Calculated properties

r2SCAN gives the Ba2MgBi2 (100) surface (Cmc21) (slab thickness = 9.9 Å) a conduction band minimum below the vacuum level of 2.81 eV.
HSE06 gives the ordered Hg0.2Zn0.8S0.8Se0.2 (100) surface (Imm2) (slab thickness = 3.9 Å) a conduction band minimum below the vacuum level of 3.28 eV.
HSE06 gives the Cd2HgSe2Te (100) surface (Imm2) (slab thickness = 11.0 Å) a conduction band minimum below the vacuum level of 4.22 eV.
rVV10 gives a (001) film of RbNaMgO2 (about 9 Å thick (on the ordered crystal's own axes)) a conduction band minimum below the vacuum level of 2.14 eV.
HSEsol gives the MgBe2P2 (11-20) surface (P-3m1) (slab thickness = 7.3 Å) a conduction band minimum below the vacuum level of 3.48 eV.
r2SCAN gives the (11-20) surface of ZnAlSbTe (R3m) (4.3 Å film) a conduction band minimum below the vacuum level of 3.38 eV.
PBEsol+D3(BJ) predicts that the MgBeSe2 (11-20) surface (P3m1) (slab thickness = 9.7 Å) has a conduction band minimum below the vacuum level of 2.96 eV.
LDA gives a sheet of HfTiPt2Se8 a conduction band minimum below the vacuum level of 4.77 eV.
HISS predicts that a 2D slab of Sn2GeS2Se4 (C2/m) (2 monolayers) has a conduction band minimum below the vacuum level of 5.37 eV.
vdW-DF3-opt2 gives the HfPt2O6 (11-20) surface (P-31m) (slab thickness = 10.4 Å) a conduction band minimum below the vacuum level of 6.32 eV.
As measured, ZnTe (cubic, F-43m) has an electron affinity of 3.5 eV. vdW-DF2 gives the (100) surface of ZnTe (P42/mnm) (14.8 Å film) a conduction band minimum below the vacuum level of 4.22 eV.
PBEsol predicts that the Rb2PdO2 (010) surface (Cmc21) (slab thickness = 22.3 Å) has a conduction band minimum below the vacuum level of 1.55 eV.
GAM gives a 2D slab of gray As (1-layer-thick film) a conduction band minimum below the vacuum level of 3.57 eV.
LDA predicts that the RbNbCl6 (11-20) surface (R-3) (slab thickness = 9.4 Å) has a conduction band minimum below the vacuum level of 5.33 eV.
PBEsol+SOC gives a (001)-oriented film of Y2O3 (approximately 13 Å thick) a conduction band minimum below the vacuum level of 1.59 eV.
PBEsol predicts that the Y2CN2O2 (11-20) surface (P-3m1) (slab thickness = 7.4 Å) has a conduction band minimum below the vacuum level of 1.55 eV.